Calculated properties

## hydrated C5HF6O2⁻ ion in solution, singlet; ligand, in any protonation state: hexafluoroacetylacetonate
B3LYP-D4/C-PCM with 12 explicit outer waters results
mean number of hydrogen bonds donated to the outer waters: 0.0
mean number of hydrogen bonds accepted from the outer waters: 4